- PaZrTc2 (space group P21/m): DFT (r2SCAN) energy width of the hyperbolic regime 0.00 eV, C* (CIE L*C*h) 1, CIELAB lightness 82.7, colour coordinate a* 0.00, color coordinate b* 1, smallest eigenvalue of the plasma frequency tensor 2.29 eV
- ZrZn2Ge2 (space group Cmcm): DFT (r2SCAN) energy width of the hyperbolic regime 0.00 eV, C* (CIE L*C*h) 1, CIELAB lightness 82, colour coordinate a* -1, color coordinate b* 0.0, smallest eigenvalue of the plasma frequency tensor 2.78 eV
- ordered Zr0.5Ti0.5Zn (space group Fm-3m): DFT (r2SCAN) energy width of the hyperbolic regime 0.00 eV, C* (CIE L*C*h) 1, CIELAB lightness 79, colour coordinate a* -1, color coordinate b* 0.0, smallest eigenvalue of the plasma frequency tensor 1.70 eV
- Pd3Zn5 (space group P4/mmm): DFT (r2SCAN) energy width of the hyperbolic regime 0.00 eV, C* (CIE L*C*h) 7, CIELAB lightness 86, colour coordinate a* 1, color coordinate b* 7, smallest eigenvalue of the plasma frequency tensor 6.12 eV
- YRuGa3 (space group Pm-3m): DFT (r2SCAN) energy width of the hyperbolic regime 0.00 eV, C* (CIE L*C*h) 4, CIELAB lightness 78, colour coordinate a* -2, color coordinate b* 3, smallest eigenvalue of the plasma frequency tensor 3.43 eV
- koutekite (Cu5As2): DFT (r2SCAN) energy width of the hyperbolic regime 0.00 eV, C* (CIE L*C*h) 7, CIELAB lightness 76, colour coordinate a* -3, color coordinate b* -6, smallest eigenvalue of the plasma frequency tensor 4.65 eV
- Sc2FeAl4Si2 (space group I4/mmm): DFT (r2SCAN) energy width of the hyperbolic regime 0.00 eV, C* (CIE L*C*h) 3, CIELAB lightness 73, colour coordinate a* 2, color coordinate b* 2.7, smallest eigenvalue of the plasma frequency tensor 2.49 eV
- LaYCu10 (space group Pmmm): DFT (r2SCAN) energy width of the hyperbolic regime 0.00 eV, C* (CIE L*C*h) 8, CIELAB lightness 79.1, colour coordinate a* 4, color coordinate b* 7, smallest eigenvalue of the plasma frequency tensor 3.87 eV
- Nb4FeSi (space group P4/mcc): DFT (r2SCAN) energy width of the hyperbolic regime 0.00 eV, C* (CIE L*C*h) 2, CIELAB lightness 80.7, colour coordinate a* 0.00, color coordinate b* 2, smallest eigenvalue of the plasma frequency tensor 1.75 eV
- HfTaC2 (space group R-3m): DFT (r2SCAN) energy width of the hyperbolic regime 0.00 eV, C* (CIE L*C*h) 11, CIELAB lightness 58, colour coordinate a* 9, color coordinate b* -6, smallest eigenvalue of the plasma frequency tensor 6.35 eV
- BaY2O2 (space group I4/mmm): r2SCAN+rVV10 energy width of the hyperbolic regime 0.00 eV, C* (CIE L*C*h) 18, CIELAB lightness 62, colour coordinate a* -7, color coordinate b* 17, smallest eigenvalue of the plasma frequency tensor 1.27 eV
- Cu5Ge (space group P-62m): DFT (r2SCAN) energy width of the hyperbolic regime 0.00 eV, C* (CIE L*C*h) 14, CIELAB lightness 85, colour coordinate a* 4, color coordinate b* 14, smallest eigenvalue of the plasma frequency tensor 6.79 eV
- InSnSb (space group P3m1): DFT (r2SCAN) energy width of the hyperbolic regime 0.00 eV, C* (CIE L*C*h) 2, CIELAB lightness 91, colour coordinate a* 0.00, color coordinate b* -2, smallest eigenvalue of the plasma frequency tensor 6.14 eV
- CrB-type HfAl: DFT (r2SCAN) energy width of the hyperbolic regime 0.00 eV, C* (CIE L*C*h) 2, CIELAB lightness 75, colour coordinate a* 0.00, color coordinate b* 2, smallest eigenvalue of the plasma frequency tensor 3.56 eV
- InNbS2 (space group P-6m2): r2SCAN+rVV10 energy width of the hyperbolic regime 0.00 eV, C* (CIE L*C*h) 8, CIELAB lightness 72.1, colour coordinate a* -2, color coordinate b* -8, smallest eigenvalue of the plasma frequency tensor 2.09 eV
- YMgGa (space group P-62m): DFT (r2SCAN) energy width of the hyperbolic regime 0.00 eV, C* (CIE L*C*h) 4, CIELAB lightness 82, colour coordinate a* -3, color coordinate b* 3, solar absorptance of a flat surface 41 %